DFT results

K3CeBi2Se6 in C2/m was studied in r²SCAN+rVV10, where its on-site magnetic moment m_Ce equals 1.02 μB.

Within DFT (r2SCAN), Au4Zn4Sn in I4/m is found to have a V/N of 17.5 Å³ per atom.

Within r²SCAN shifted to the HSE06 gap, RbK5F6 in C2/m is found to have a n(0) of 1.40, an optical dielectric constant of 1.96, a refractive index n (λ = 589 nm) of 1.41, a Δn(λ → ∞) of 0.000, a Δn(589 nm) of 0.000 and a V-number of 99.

Ca2MgPd3Al4 in P-4m2 was studied in DFT (r2SCAN), where its reflection dip wavelength λ_dip equals 400 nm and its reflectance at the dip equals 33 %.